HSE06 run on MnTe (Cmc21), +2.4% uniaxial strain along [100] finished: highest zone-centre vibration of the computed cell = 188.1 cm⁻¹, largest spin moment on one atom = 4.622 μB, energy relative to the unstrained cell = 2.060 meV/atom, uniaxial stress, positive in tension = 0.851 GPa; vs observed: unstrained MnTe (NiAs type, P63/mmc): ordered moment 5 μB (for Mn)
HSE06 run on Na2YBiTe3Se (Pm), +2% biaxial strain in the (010) plane finished: theoretical band gap = 2.1 eV
TASK run on AgRhPbS4 (Imma, No. 74) finished: theoretical smallest direct gap = 0.486 eV
MS2 run on CaFe2Al3 (P4/mmm, No. 123), [110], [001] shear strain component = +2.25% finished: magnetic moment = 0.7 μB per atom
rev-vdW-DF2 run on alpha-molybdenum ditelluride, uniaxial strain ∥ [1-100]: +0.75% finished: energy relative to the unstrained cell = 0.468 meV/atom, uniaxial stress, positive in tension = 0.830 GPa
LDA run on rhombohedral graphite (C) (R-3m), -2.4% biaxial strain in the (0001) plane, other dimensions held finished: energy relative to the unstrained cell = 43.36 meV/atom, mean in-plane stress, positive in tension = -35.22 GPa
rVV10 run on Sn2ZrSiO6 (R3, No. 146) finished: hole mass (harmonic mean over directions) = 0.526 m_e, shear modulus (Hill average) = 26.84 GPa, Young's modulus (Hill average) = 67.31 GPa, elastic constant C11 = 176.3 GPa, elastic constant C12 = 68.97 GPa
PBEsol run on CsF3 (cesium trifluoride) (R-3m, No. 166) finished: shear modulus (Hill average) = 8.57 GPa, Young's modulus (Hill average) = 22.68 GPa, elastic constant C11 = 36.65 GPa, elastic constant C12 = 15.14 GPa, elastic constant C13 = 6.90 GPa
PBEsol run on Nb6NiPt (Pm-3, No. 200) finished: lowest optical phonon at the zone centre (negative if imaginary) = 93.61 cm⁻¹
r2SCAN+D4 run on SiTeS (Ima2) finished: volume = 31 Å³ per atom
rev-vdW-DF2 run on PtN2O2 (R-3m) finished: hole mass (harmonic mean over directions) = 3.687 m_e, shear modulus (Hill average) = 20.98 GPa, Young's modulus (Hill average) = 54.02 GPa, elastic constant C11 = 194.8 GPa, elastic constant C12 = 51.42 GPa
HSE06 run on Sn5C (P3m1) finished: theoretical band gap = 0.0 eV
PBE0 run on Ge2Sn2S3Se (R3m, No. 160), [1-100], [0001] shear strain component = +2.25% (remark: doubtful: it relaxed to a cell whose proportions differ from the given one's by over 8%) finished: energy relative to the unstrained cell = 0.750 meV/atom, shear stress = 0.477 GPa
PBEsol run on Ti3Ru3BP2 (P-62m, No. 189) finished: formation energy = -1.0 eV per atom
r²SCAN run on La2Co3Ge (R-3m), on the lattice of La2Rh3Ge finished: lowest optical phonon at the zone centre (negative if imaginary) = -48.34 cm⁻¹
MACE-MPA-0 (machine-learned potential) run on Pb4SnTe5 (R-3m, No. 166), (0001) biaxial strain, ε = -1% (remark: without LO-TO splitting) finished: highest zone-center phonon = 141 cm⁻¹
r²SCAN run on MgYAu2 (P63/mmc) finished: formation energy = -0.8 eV per atom
MACE-MPA-0 (machine-learned potential) run on Lu3BiO3 (C2/m, No. 12) (remark: doubtful: it relaxed to a cell whose proportions differ from the given one's by over 8%) finished: bulk modulus = 91 GPa
r²SCAN run on In3AlAs4 (P3m1) (remark: without LO-TO splitting) finished: highest zone-center phonon = 353 cm⁻¹
r²SCAN run on CdHgBi2As2 (Pm, No. 6) finished: volume = 28 Å³ per atom
HSE06 run on AgBTeSe (I212121, No. 24) finished: density = 6.285 g/cm³, mean distance to the nearest neighbour = 2.294 Å, lattice constant a = 5.758 Å, lattice constant b = 6.194 Å, lattice constant c = 9.638 Å, mean distance from Se to its 2 nearest neighbours = 2.075 Å
PBEsol run on Zn2Cd3SSe4 (Imm2, No. 44) finished: lowest optical phonon at the zone centre (negative if imaginary) = 36.94 cm⁻¹
MGGAC run on PbCd2S3 (Imm2, No. 44), uniaxial strain ∥ [001]: +1.5% finished: theoretical smallest direct gap = 2.248 eV
PET-OMat-S (machine-learned potential) run on Al2SbAs (P-4m2), 1 + 1 superlattice finished: volume = 27 Å³ per atom
HSE06 run on Zn7S4TeSe2 (Cm) finished: formation energy = -0.9 eV per atom
LDA+U run on Sr2MnSnO6 (I4/m) finished: largest spin moment on one atom = 2.837 μB
PBEsol run on MgInAlO4 (R3m, No. 160), uniaxial strain ∥ [0001]: +2% finished: energy relative to the unstrained cell = 2.625 meV/atom, uniaxial stress, positive in tension = 3.942 GPa
HSE06 run on GdGa3O6 (C2/m) finished: electron effective mass = 0.33 electron masses
rVV10 run on SbS (P-3m1), +2.25% shear strain between [11-20] and [0001] finished: lowest optical phonon at the zone centre (negative if imaginary) = 14.83 cm⁻¹
HSE06 run on Ni3PtSi8 (Pm-3m, No. 221) finished: volume = 14 Å³ per atom
PBEsol run on Sr2Pd3In (R-3m, No. 166) finished: formation energy = -0.6 eV per atom
PET-OMat-S (machine-learned potential) run on YPd2Al3 (P6/mmm, No. 191), (10-10) in-plane biaxial strain of +3%, no out-of-plane cell relaxation (remark: without LO-TO splitting) finished: highest zone-center phonon = 402 cm⁻¹